Simulation summary

According to HSE06 with spin-orbit coupling, Na4Ba2Pb2Te3 (R-3m, #166) has a HSE06 direct–fundamental gap difference including SOC of 0.10 eV, a SOC-induced band gap narrowing (HSE06) of -0.26 eV and a non-SOC HSE06 bandgap of 0.00 eV.
At the HSE06 with spin-orbit coupling level, AlSnTe (R-3m, #166) shows a HSE06 direct–fundamental gap difference including SOC of 0.00 eV and a SOC-induced band gap narrowing (HSE06) of 0.23 eV.